Computed values

At the PBE level, rutile HfO$_{2}$ shows an average electron effective mass of 0.75 m0. At the optB86b-vdW level, Pt (Fm-3m) shows a compression modulus of 268 GPa. Measurements on it find a bulk modulus of 278 GPa (compressibility). According to PBE+D3(BJ), Mo3ReS5Se3 (Cm) has a min. Mo–1NN distance of 2.396 Å and a largest Mo–ligand distance in the first coordination shell of 2.569 Å. According to PET-MAD-S 1.6 (machine-learned potential), RuNiAl$_{2}$ (P4/mmm) (+1% biaxial strain in the (110) plane) has a strain energy per atom of 2.992 meV atom⁻¹ and an average in-plane normal stress (+ tensile, − compressive) of 3.716 GPa. At the HSE06 level, CuSbBr$_{4}$ (P2/m) shows a calculated band gap E$_{g}$ of 1.29 eV. At the SevenNet-l3i5+D3(BJ) (machine-learned potential) level, GaIn$_{2}$Sb$_{3}$ (Cc) (remark: without LO-TO splitting) shows a highest phonon wavenumber at q = 0 (without LO–TO splitting) of 198 cm⁻¹. At the PBE level, Ca$_{2}$Ni$_{7}$ZnP$_{3}$ (I$\bar{4}$m2) shows a volume of 13.9 Å^3/atom. At the PBEsol level, Co$_{6}$PtNi (P$\bar{6}$m2) (-0.8% uniaxial strain along [0001]) shows a net magnetization of 1.36 Bohr magnetons per atom. At the PBE+U level, Mn$_{4}$In$_{3}$Al$_{2}$O$_{14}$ (P321) shows a highest spin moment of any atom of 3.870 Bohr magnetons. At the rev-vdW-DF2 level, TiTaSiGe (Pmmm) (+2% biaxial strain in the (001) plane) shows a volume of 16.3 Å^3/atom. At the LDA level, rock-salt TiN (Fm-3m) (-3% biaxial strain in the (001) plane) shows a calculated band gap E$_{g}$ of 0.00 eV. In the lab, unstrained TiN (rock-salt (B1), Fm-3m) shows a band gap of 0 eV (a metal, no gap). According to PBEsol, MgS (P63mc) (-1% biaxial strain in the (0001) plane) has a strain energy per atom of 1.408 meV atom⁻¹ and an average in-plane normal stress (+ tensile, − compressive) of -1.008 GPa.